crystal; case; method; remark; lower bound on log10 of the ratio of uptake rates, W(110) to Ta2O5, at 150 °C; upper bound on log10 of the uptake-rate ratio, W(110) to Ta2O5, at 150 °C
bare W(110) versus amorphous Ta2O5 with 4.7 OH per nm²; "initial uptake of tetrakis(dimethylamido)hafnium after the inhibitor acetylacetone (enol) (100 Pa; a full layer wherever it stays), precursor at 10 Pa"; transition-state theory on r²SCAN+rVV10 (no better than guessing on published processes); "this method missed its lab check on sticking probabilities; first steps on ideal surfaces, not a film's selectivity; one patch of a glass that a learned potential made; the limits are for a further step that takes 1 s or no time; the slab has a lower form; this approach missed its lab check on selectivity; uptake on W(110) may be too high"; -21.2; -13.9